We ran PET-OMAD-S (machine-learned potential) on In₄GaSb₅ (Imm2, No. 44) ((001) in-plane biaxial strain of +2.4%) and found that its min. optical phonon freq. at Γ (imag. as negative) is 34.11 1/cm.